1. pristine (001) facet of m-HfO$_{2}$, F atom (in BF2; bonded to B) of reacted BF3 (split into BF2 (on Hf and O) and F (on Hf)), adsorption density 0.95 nm⁻²: PBEsol ΔSCF on r²SCAN+rVV10 geometries (remark: not checked against measurements; the surface is metastable, as it has a lower form; other products may be lower) ΔBE(F 1s) vs. F bonded to B in BF$_{3}$(g) -3.50 eV